DFT results

AFQMC on cohesion (with the RPA's size correction) run on Ca2SeBr2 (P-3m1) finished: AFQMC atomization energy per atom = 4.142 eV atom⁻¹, relative correlation contribution to the cohesive energy = 25 %
AFQMC on cohesion (with the RPA's size correction) run on triclinic BaAlSi5O2N7 (P1) finished: AFQMC atomization energy per atom = 6.07 eV atom⁻¹, relative correlation contribution to the cohesive energy = 34.5 %
AFQMC on cohesion (with the RPA's size correction) run on ZnBeGe2N4 (I-4) finished: AFQMC atomization energy per atom = 4.577 eV atom⁻¹, relative correlation contribution to the cohesive energy = 46 %
AFQMC on cohesion (with the RPA's size correction) run on rhombohedral AgHgF3 (R3c) finished: AFQMC atomization energy per atom = 2.53 eV atom⁻¹, relative correlation contribution to the cohesive energy = 45 %